Crystal; Space group; System; Theory; Result; expt.
WGaInO₆; P3̄1c; uniaxial [0001] strain of -1%; HSE06+BSE; "binding energy of the lowest direct exciton 0.629 eV; energy of the lowest bright exciton 3.734 eV; refractive index at 589 nm with excitons 2.387"; -
SnO (tin monoxide); Pca2₁; -; LDA (VWN); computed band gap 1.65 eV; SnO (P4/nmm): band gap = 0.7 eV (indirect, optical absorption)